AsIn in F-43m, under a constant hydrostatic tension of 2 GPa, in shear on (111) along [11-2], other stresses relaxed, stress and strain counted from the hydrostatic state | HSE06 on r2SCAN geometries (remark: not checked against measurements) | τ_ideal (est. at r2SCAN γ_peak): 4.83 GPa
N4Si3 in P31c, α-Si3N4-type structure, in shear on (11-20) along [0001], other stresses relaxed | DFT (PBEsol) (remark: the same calculation in r2SCAN missed its lab check; the indices depend on the axes' setting, which may be turned 180° about c from the usual one) | ideal shear strength (ISS) taken as the first peak in true stress: 28.1 GPa
InP in P63mc, wurtzite structure, in shear on (0001) along [1-100], other stresses relaxed | RPBE (remark: the same calculation in r2SCAN missed its lab check) | ideal shear strength (ISS) taken as the first peak in true stress: 5.27 GPa
PdSi in Pnma, MnP-type structure, axes b < a < c, in shear on (001) along [010], other stresses relaxed | RPBE (remark: the same calculation in r2SCAN missed its lab check; in r2SCAN an instability sets in before the peak) | ideal shear strength (ISS) taken as the first peak in true stress: 7.43 GPa
TiN in Fm-3m, in shear on (111) along [11-2], other stresses relaxed | RPBE (remark: the same calculation in r2SCAN missed its lab check; in r2SCAN an instability sets in before the peak) | ideal shear strength (ISS) taken as the first peak in true stress: 43.2 GPa
Rh2Si in Pnma, Co2Si-type structure, axes b < a < c, in shear on (010) along [001], other stresses relaxed | RPBE (remark: the same calculation in r2SCAN missed its lab check; the functionals may not fail in the same way; the crystal gives way abruptly) | ideal shear strength (ISS) taken as the first peak in true stress: 8.98 GPa
O2Ti in I41/amd, anatase structure, in shear on (010) along [100], other stresses relaxed | RPBE (remark: the same calculation in r2SCAN missed its lab check; in r2SCAN an instability sets in before the peak) | ideal shear strength (ISS) taken as the first peak in true stress: 16.9 GPa